DFT results

With rev-vdW-DF2, we obtain for the reaction Ta(N(CH3)2)(NH3)* → Ta(N(CH3)2)* + NH3* on N-terminated ε-TaN(10-11) (remark: this method puts whole depositions too far uphill) a reaction energy (each species adsorbed separately) of -0.31 eV.
With RPBE//rev-vdW-DF2, we obtain for *OSiO → *SiO + *O on NiSi2(111) (Si-terminated) (remark: not checked against measurements) a reaction energy (each species adsorbed separately) of 1.25 eV.
Calculations on dissociation of adsorbed CHNH into adsorbed CNH and an adsorbed H atom on Si-terminated IrSi(011) (axes b < a < c) with optB88-vdW//rev-vdW-DF2 (remark: not checked against measurements) yield a reaction energy (each species adsorbed separately) of 0.48 eV.
With optB88-vdW//rev-vdW-DF2, we obtain for the reaction WBr5* + SiH3* → WBr4* + SiH3Br* on the Si-terminated tetragonal WSi2(112) surface (remark: this method puts whole depositions too far uphill; the surface itself rearranges) a reaction energy (each species adsorbed separately) of 0.66 eV.
With rev-vdW-DF2//r²SCAN+rVV10, we obtain for the reaction HfCp(NMe2)3 → C11H22HfN3* + H* (by C-H scission; HfCp(NMe2)3 = (cyclopentadienyl)tris(dimethylamido)hafnium) at a full inhibitor layer of pyridine (bound by pyridine → pyridine*; 2.5 per nm²) on clean (0001) surface of ruthenium (lateral cell area: 1.57 nm²) (remark: not checked against measurements; a product has no bond to the surface, and might desorb) a reaction energy (from the separated reactants to the adsorbed products) of 0.09 eV.
With HSE06-D3(BJ)//r²SCAN+rVV10, we obtain for the reaction [C2H3O2]* + Ru(dmbd)(CO)3 → [C2H3O2]Ru(dmbd)(CO)2* + CO (Ru(dmbd)(CO)3 = tricarbonyl(2,3-dimethylbutadiene)ruthenium) at a full inhibitor layer of acetic acid (bound by AcOH + OH* → C2H3O2* + H2O; 3.4 per nm²), less one molecule per cell, on amorphous SiO2 with 4.1 OH/nm² (lateral cell area: 1.45 nm²) (remark: not checked against measurements; one patch of a glass that a learned potential made; the slab has a lower form) a reaction energy (from the separated reactants to the adsorbed products) of 0.62 eV and a reaction energy (from the separated reactants to the separated products) of 0.82 eV.
With rev-vdW-DF2//r²SCAN+rVV10, we obtain for the reaction tBuCOOH → O2CtBu* + H* (by O-H scission, opening one of the surface's Si-N bonds; tBuCOOH = pivalic acid) on amorphous Si3N4 with 4.3 NH2 and 4.3 NH per nm² (1.16 nm² cell) (remark: not checked against measurements; its edge-sharing tetrahedra may be unusually reactive; one patch of a glass that a learned potential made; the slab has a lower form) a reaction energy (from the separated reactants to the adsorbed products) of -1.25 eV.
With rev-vdW-DF2, we obtain for the reaction AlH(acac)* → AlH* + acac* on Al-terminated RuAl(100) (acac: acetylacetonate) (remark: this method puts whole depositions too far uphill) a reaction energy (each species adsorbed separately) of 1.30 eV.
With r²SCAN+rVV10, we obtain for the reaction Ru(CO)3(dmbd·H)* + H2 → RuH(CO)3(dmbd·H)* + H* (with that H on an atom that held the fragment) on amorphous Ta2O5 with 4.7 OH per nm², carrying the product of O-H* + Ru(dmbd)(CO)3 → O-Ru(CO)3(dmbd·H)* (lateral cell area: 1.27 nm²) (remark: not checked against measurements; a product has no bond to the surface, and might desorb; one patch of a glass that a learned potential made; other bonds change too; the precursor's own reaction is doubtful; the slab has a lower form) a reaction energy (from the separated reactants to the adsorbed products) of -0.10 eV.
With optB88-vdW//rev-vdW-DF2, we obtain for Mo(NH)(PF3)* dissociation to MoN(PF3)* and H* on the Mo/N termination of β-Mo2N(001) (remark: this method puts whole depositions too far uphill) a reaction energy (each species adsorbed separately) of 0.30 eV.
With optB88-vdW//rev-vdW-DF2, we obtain for the reaction H2* → 2 H* on Al-terminated θ-CuAl2(001) (remark: not checked against measurements) a reaction energy (each species adsorbed separately) of -0.22 eV.
Calculations on SiHBr2(ads) → SiHBr(ads) + Br(ads) on C54-TiSi2(131) (Si/Ti termination, a < b < c) with RPBE//rev-vdW-DF2 (remark: not checked against measurements) yield a reaction energy (each species adsorbed separately) of -0.91 eV.